First-principles data

At the r²SCAN with semicore states level, an O atom (bonded to 2 In and 1 Zn at 2.06 to 2.09 Å) in a-InGaZnO4 at a low density of 4.75 g/cm³ (non-defective cell, melt-quench realization 4) (remark: such values missed their lab check; a learned potential made the glass) shows a quadrupole coupling C_Q of ¹⁷O of 6.37 MHz.